{"formula": "amorphous HfO2 with 6.7 OH per nm²", "case": "Ta atom (in C8H24N4Ta; bonded to 4 N, and to 2 O of the surface) of the adsorbed product of the step O-H* + Ta(NMe2)5 → O-Ta(NMe2)4* + HNMe2, coverage 0.84 per nm²", "xc": "HSE06 ΔSCF on r2SCAN+rVV10 geometries", "remark": "its lab check passed, but had no case like this; one small patch, and a learned potential made the glass; its calibration, in a metal, may not carry over; the product may have lower forms; less sure for a transition metal in a compound", "core-level Ta 4f7/2 binding energy (from the vacuum level of the adsorbate-free surface, calibrated to one measured line) [eV]": 29.83}
{"formula": "α-GaN", "case": "Li_Ga–Mn_Ga, charge -1, Cs symmetry, atom: the defect's Li, with 4 N as neighbours", "xc": "r²SCAN", "single-atom (Einstein) wavenumber (stiffest axis, with all other atoms held) [cm-1]": 498, "single-atom (Einstein) wavenumber (middle axis, with all other atoms held) [cm-1]": 476, "single-atom (Einstein) wavenumber (softest axis, with all other atoms held) [cm-1]": 391}
{"formula": "α-Al2O3", "sg": "R-3c", "case": "F on O's site next to F on O's site, charge -1, spin 1/2, about C1 symmetry, nucleus: Al with 5 O at 1.84 to 2.06 Å, 2.61 Å from the atom with the most spin", "xc": "PBEsol on HSE06 geometries", "remark": "this charge is never the stable one; the isotropic part lacks core polarization", "isotropic ²⁷Al hyperfine coupling a [MHz]": 552, "axial ²⁷Al hyperfine coupling b (A∥ = a + 2b) [MHz]": 19.5}
{"formula": "the reaction Rh(CH2CHCH2)3* + O* → Rh(CH2CHCH2)2(CH2CHCH)* + OH* on Rh(211) precovered with 7.9 O per nm²", "case": "1.78 nm² cell", "xc": "harmonic transition-state theory on rev-vdW-DF2", "remark": "this method missed its lab check on clean surfaces' barriers; the layer rearranges into a higher form than its reference, and a lower one may exist; the barrier may be far too high, as the path may not begin at the reactant's lowest pose; may be too fast, as any rise to the separated fragments isn't counted", "log10 of the forward rate constant in s⁻¹ (200 °C, per site at unit coverages)": -0.1, "log10 of the forward rate constant in s⁻¹ (300 °C, per site at unit coverages)": 2.2, "log10 of the forward rate constant in s⁻¹ (400 °C, per site at unit coverages)": 3.8}
{"formula": "amorphous oxide of In and Ga in the atomic ratio 1:5", "case": "O atom (of a hydroxyl; neighbours Ga at 1.95 Å (which has 5 O), In at 2.20 Å (6 O); H at 0.969 Å; 0.97 Å from the defect) at interstitial H (charge -1; as a hydroxyl; nearest metals Ga at 2.5 Å, In at 2.7 Å, Ga at 2.7 Å, Ga at 2.9 Å and Ga at 2.9 Å)", "xc": "HSE06 ΔSCF on r2SCAN geometries", "remark": "a learned potential made the glass; metals trap two of the electrons, and in HSE06 such forms are almost never as stable as charge +1; without the cell's charged background, about 0.2 eV higher per unit of positive charge", "core-level O 1s binding-energy shift (relative to its element's mean in the defect-free film) [eV]": 0.78}
{"formula": "amorphous oxide of In and Zn in the atomic ratio 1:3", "case": "Zn atom (bonded to 4 O; 3.29 Å from the defect) at interstitial H (charge -1; as H on metal; nearest metals Zn at 1.7 Å, Zn at 1.8 Å, Zn at 2.4 Å, Zn at 3.0 Å and Zn at 3.3 Å)", "xc": "HSE06 on r2SCAN geometries", "remark": "such values missed their lab check; a learned potential made the glass; it may ionize in a larger cell; usually not the lowest form at this charge", "quadrupole coupling C_Q of ⁶⁷Zn [MHz]": 24.0}
{"formula": "Co", "sg": "P63/mmc", "case": "step along [-12-10] (that of faces tilted towards (0001)) on the (10-11) surface, unreconstructed, terrace ending in a close pair of planes, one layer high, from the vicinal (20-23) surface with terraces 10.0 Å wide, second lowest-energy edge termination in PBEsol, whose least coordinated atom is Co with 7 neighbours, for the Co atom with 10 neighbours within 2.92 Å", "xc": "PBEsol", "outward displacement from the bulk site (normal to the vicinal surface) [Å]": 0.05, "mean change in its bond lengths from the bulk [%]": -0.2, "centre of its occupied d states (relative to the Fermi level) [eV]": -2.10, "atomic magnetic moment [μB]": 1.68}
{"formula": "O at an interstitial site in a-In₂O₃", "case": "site where the defect resides as a peroxide in charge state 0, first O coordinated by In (2.17, 2.46, 2.46 Å), second O by In (2.12, 2.22 Å), Fermi level at the conduction band minimum, relative to ½O₂", "xc": "HISS", "remark": "a learned potential made the glass; not checked against measurements, and a related check on crystals missed; a single hole may be bound too weakly; one site in one model; may include the glass's own relaxation", "formation energy (charge -1) [eV]": -0.10}
{"formula": "gas-phase dissociative electron attachment e⁻ + ScEt2(OH) → ScEt2 + OH⁻", "xc": "ωB97M-V//ωB97X-D3(BJ)", "remark": "not checked against measurements", "thermochemical threshold energy at 0 K [eV]": 3.98}
{"formula": "reaction Ni(CH2CHCH2)(Cp)* → Ni(cyclo[CCHCHCHCH])(CH2CHCH2)* + H* on Ni/Si-terminated NiSi(111) precovered with 2.6 Si per nm²", "case": "lateral cell area: 1.16 nm²", "xc": "harmonic transition-state theory on optB88-vdW//rev-vdW-DF2", "remark": "the same calculation in rev-vdW-DF2 missed its lab check on clean surfaces' barriers; may be too fast, as any rise to the separated fragments isn't counted", "log10 of the forward rate constant in s⁻¹ (200 °C)": -1.3, "log10 of the forward rate constant in s⁻¹ (300 °C)": 1.2, "log10 of the forward rate constant in s⁻¹ (400 °C)": 3.0, "log10 of the reaction probability per collision from the gas (300 °C)": -0.4}
{"formula": "amorphous ZrSiO4", "case": "one H2O molecule, at one cell's bottleneck, in a ring of 4 Zr, 3 Si and 7 O atoms, centred 2.29 Å from the nearest atom of the undisturbed glass, closest contact H to O 1.90 Å", "xc": "r2SCAN+rVV10", "remark": "not checked against measurements; a learned potential made the glass; for the intact gas, which may also react with the glass", "barrier to permeation (highest point of the easiest path through the glass, relative to the free gas) [eV]": -0.23, "barrier to diffusion (highest point of the easiest path through the glass, relative to the lowest site) [eV]": 1.06, "zero-point correction to the barrier to permeation [eV]": 0.11}
{"formula": "amorphous oxide of In and Ga in the atomic ratio 1:2", "case": "Ga atom (bonded to 4 O; 2.64 Å from the defect) at interstitial H (charge -1; as H on metal; nearest metals In at 1.8 Å, In at 1.9 Å, Ga at 2.6 Å, Ga at 3.0 Å and Ga at 3.1 Å)", "xc": "LAK on r2SCAN geometries", "remark": "such values missed their lab check; a learned potential made the glass; usually not the lowest form at this charge; includes a lasting rearrangement of the glass", "quadrupole coupling C_Q of ⁷¹Ga [MHz]": 19.1}
{"formula": "W₂N", "sg": "#141", "case": "suspended (001)-oriented film, 1.18 nm in thickness,, 18 atomic layers, W termination top and bottom, bulk-truncated d12(W–N) = 0.14 Å", "xc": "PBEsol on rescaled r2SCAN geometries", "density of states at the Fermi level [states/(eV atom)]": 0.594}
{"formula": "second TS of Si-N bond breaking in the Si₃N₄ model cluster SiH(OH)₂-NHSiH₃ by OH⁻ together with N(CH₃)₄⁺ in aqueous solution", "case": "3 further explicit waters, etchant at 1 mol/L, its parts already together, associative path; at this point: Si-N breaks and 2 H transfers", "xc": "B3LYP-D4/C-PCM", "Si-N distance (bond to the leaving group) [Å]": 1.989, "magnitude of the imaginary frequency [cm-1]": 1076}
{"formula": "a Si dangling bond (backed by three Si) near the interface of HfO2 on Si(001)", "case": "0.6 Å into the Si from interface 1, the upper (001) face of Si against HfO2, total charge 0, reaction: Si-H + NH3 → Si-NH2 + H2", "xc": "HSE06", "remark": "one path at one site in one model; the bonds that change differ from those named; not checked against measurements", "energy of the initial state relative to the neutral passivated site alone and NH3 in the gas [eV]": 1.00, "energy of the transition state relative to the neutral passivated site alone and NH3 in the gas [eV]": 1.33, "energy of the final state relative to the neutral passivated site alone and NH3 in the gas [eV]": 0.83}
{"formula": "H_i close to the Ge(001)–GeO₂ boundary", "case": "0.3 Å into the amorphous GeO2 from interface 2, bonded to 1 O at charge +1, bonded to 1 O at charge -1, Fermi level at the VBM of Ge, against H2 molecules", "xc": "r²SCAN", "remark": "one site in one model; not checked against measurements", "formation energy (charge +1) [eV]": 0.19}